DFT results

single cobalt atom on the (100) face of silver; r2SCAN+rVV10; shortest adatom–Ag bond length at the saddle point of the hop with the lowest activation energy: 2.49 Å; height h at the TS of the most favorable hop, above the top atom of the clean surface: 1.91 Å; Bader charge at the transition state for the most favourable hop: 0.17 e; abs(m<sub>s</sub>) of the adatom from Hirshfeld partitioning, saddle point of the lowest-barrier hop: 2.21 Bohr magnetons